SevenNet-0 (machine-learned potential) run on AlMg (P2/m), +1% strain along [001], no Poisson relaxation finished: energy difference ΔE with respect to the unstrained lattice = 0.349 meV/atom, axial stress under uniaxial loading (tensile positive) = 0.564 GPa
DFT (PBEsol) run on beta-Sn3N4 (P63/m), -4.5% uniaxial strain along [0001], other dimensions held finished: mean nearest-neighbour (NN) spacing = 2.002 Å, minimum first-shell coordination distance d_min of N = 2.001 Å, largest N–ligand distance in the first coordination shell = 2.048 Å
DFT (r2SCAN) run on Mo₂As₂O (R3̄m), +3% strain along [0001], no Poisson relaxation (remark: doubtful) finished: minimum first-shell coordination distance d_min of O = 1.892 Å, largest O–ligand distance in the first coordination shell = 1.892 Å
DFT (PBEsol) run on TaNi3Cu3Ga (Pmmm), at 12 GPa finished: calculated band gap E_g = 0.00 eV
DFT (r2SCAN) run on MoHfN₂ (P6̄m2) finished: density of electronic states g(E) within roughly 0.2 eV on either side of the Fermi level = 0.415 states/eV per atom, average Fermi velocity = 4.416 10⁵ m/s
DFT (LDA) run on AlSc₃N₄ (R3̄m) finished: formation enthalpy = -2.17 eV per atom
DFT (r2SCAN) run on PbCd₂SSe₂ (I4̄m2) finished: min. optical phonon freq. at Γ (imag. as negative) = 18.26 cm⁻¹, mean electronic dielectric constant ε_∞ = 6.558, isotropically averaged refractive index n(λ → ∞) = 2.561
DFT (PBEsol) run on Ru₅Nb₂Ta₃ (P4/mmm) finished: volume per atom = 15.5 Å³/atom
DFT (PBEsol) run on TaMoN₂ (P4/mmm) finished: volume per atom = 10.2 Å³/atom
DFT (PBEsol) run on InCdScO₄ (R3m), at 10 GPa finished: calculated band gap E_g = 1.40 eV
DFT (PBE) run on SiGe (Cm), biaxial ε_∥ = +1.6%, (001) plane finished: largest Si–ligand distance in the first coordination shell = 2.483 Å, (001) out-of-plane strain = -0.569 %
RPBE run on BST 50/50 (BaSrTi₂O₆) (P4/mmm), ε_[100] = +2.4%, uniaxial finished: calculated band gap E_g = 1.62 eV; vs experiment: Ba0.5Sr0.5TiO3 (alloy, Pm-3m): optical gap 3.96 eV (film)
DFT (LDA) run on SnZrBa₂O₆ (P4/mmm), biaxial ε_∥ = +1.2%, (001) plane finished: volume per atom = 14.4 Å³/atom
DFT (PBEsol) run on Sn₂Au₃Ni₃ (R3̄m), biaxial ε_∥ = -0.75%, (112̄0) plane finished: c = 23.44 Å, ρ = 13.22 g/cm3, mean nearest-neighbour (NN) spacing = 2.576 Å, minimum first-shell coordination distance d_min of Sn = 2.490 Å, largest Sn–ligand distance in the first coordination shell = 2.874 Å, (112̄0) out-of-plane strain = 1.073 %
DFT (PBE) run on TaTi₂C₂Si (P6₃mc), biaxial ε_∥ = +0.75%, (0001) plane (remark: doubtful) finished: energy difference ΔE with respect to the unstrained lattice = 1.425 meV/atom
DFT (PBE) run on Ru₅GeSi₄ (R3̄m), +1.2% shear, axes [11̄00] and [112̄0] finished: calculated band gap E_g = 0.00 eV